harmonic transition-state theory on rev-vdW-DF2 gives the reaction CCCHO* → CHCC* + O* on Ir(100) (remark: this method missed its lab check on barriers) a log₁₀ of the forward rate constant k<sub>f</sub> (s⁻¹) at 200 °C of 4.1, a log₁₀ of the forward rate constant k<sub>f</sub> (s⁻¹) at 300 °C of 5.6, a log₁₀ of the forward rate constant k<sub>f</sub> (s⁻¹) at 400 °C of 6.7 and a log10(k<sub>rev</sub>/s⁻¹) at 300 °C, per site at unit coverages of 8.3.
harmonic transition-state theory on rev-vdW-DF2 gives the reaction MoO2(acac)2* → MoO2(acac)* + acac* on Mo(321) precovered with 16.2 B per nm² (1.67 nm² cell, acac: acetylacetonate) (remark: this method missed its lab check on clean surfaces' barriers; the barrier may be too high, as the path starts above the reactants' lowest state; may be too fast, as any rise to the separated fragments isn't counted) a log₁₀ of the forward rate constant k<sub>f</sub> (s⁻¹) at 200 °C of -2.6, a log₁₀ of the forward rate constant k<sub>f</sub> (s⁻¹) at 300 °C of 0.0, a log₁₀ of the forward rate constant k<sub>f</sub> (s⁻¹) at 400 °C of 1.8 and a log10 γ at 300 °C, γ = reaction probability per gas-surface collision of 0.0.
harmonic transition-state theory on RPBE//rev-vdW-DF2 predicts that the reaction Al(CH3CH(CH2)CH3)Cl2* → Al(CH3CH(CH2)CH3)Cl* + Cl* on Al/Cu-terminated η2-CuAl(001) (axes b < c < a) has a log₁₀ of the forward rate constant k<sub>f</sub> (s⁻¹) at 200 °C of 6.2, a log₁₀ of the forward rate constant k<sub>f</sub> (s⁻¹) at 300 °C of 7.4, a log₁₀ of the forward rate constant k<sub>f</sub> (s⁻¹) at 400 °C of 8.2, a log10(k<sub>rev</sub>/s⁻¹) at 300 °C, per site at unit coverages of 7.9 and a log10 γ at 300 °C, γ = reaction probability per gas-surface collision of -1.4.
harmonic transition-state theory on rev-vdW-DF2 gives the elementary step SiCl<sub>4</sub>* → SiCl<sub>3</sub>* + Cl* on CoSi(100) (Co/Si termination) precovered with 1.9 cyclopentadienyl (Cp) per nm² (slab cell with a surface area of 1.56 nm²) (remark: this method missed its lab check on clean surfaces' barriers; DFT didn't follow the whole path; may be too fast, as any rise to the separated fragments isn't counted) a log₁₀ of the forward rate constant k<sub>f</sub> (s⁻¹) at 200 °C of 8.8, a log₁₀ of the forward rate constant k<sub>f</sub> (s⁻¹) at 300 °C of 9.5 and a log₁₀ of the forward rate constant k<sub>f</sub> (s⁻¹) at 400 °C of 9.9.